DFT results

In$_{4}$Ba$_{3}$O$_{9}$ in No. 155 | HSE06 | clamped-ion dielectric permittivity ε(∞): 4.06 | refractive index n: 2.01 | Δn: 0.042 | optical reflectivity at photon energies below E$_{g}$: 0.113 | electronic polarizability volume: 29.7 Å³ per formula unit
RuC$_{4}$O$_{4}$F$_{6}$ in No. 2 | HSE06 | clamped-ion dielectric permittivity ε(∞): 2.39 | refractive index n: 1.54 | Δn: 0.110 | optical reflectivity at photon energies below E$_{g}$: 0.046 | electronic polarizability volume: 13.8 Å³ per formula unit